Simulation summary

1. Y3Mg3RhCuAu (P-6): r²SCAN optical dielectric constant (real part, 633 nm) -8.3, optical dielectric constant (imaginary part, 633 nm) 19
2. Ta3Nb3Ir2 (R32): r²SCAN optical dielectric constant (real part, 633 nm) 0.56, optical dielectric constant (imaginary part, 633 nm) 39
3. CuPt2Te4 (Cmmm): r2SCAN+rVV10 optical dielectric constant (real part, 633 nm) 4.2, optical dielectric constant (imaginary part, 633 nm) 16
4. NbCuIn2 (P4/mmm, #123): r²SCAN optical dielectric constant (real part, 633 nm) 9.3, optical dielectric constant (imaginary part, 633 nm) 16